DFT results

Task: estimate the LAK ΔSCF on r2SCAN geometries result for a Hf atom (bonded to 7 O at 2.05 to 2.81 Å and 1 N at 2.82 Å; bonded to the added O; 2.8 Å into the amorphous HfO2 from the electrode's outer plane) at interstitial O (1.7 Å into the amorphous HfO2 from the electrode's outer plane) in a stack of a-HfO2 between two TiN(001) contacts (remark: atoms' shifts narrowly missed their lab check; one small model of the interface; the stack has a lower, rebuilt form; includes a wider rearrangement of the stack; atoms move off their sites; a final state screened by an electron from the metal, up to 1 eV under the poorly screened one; the oxide's binding energies are probably too high).
Answer: Hf 4f binding energy relative to gas-phase HfF4 (solid referenced to the Fermi level, gas to the vacuum level) -7.82 eV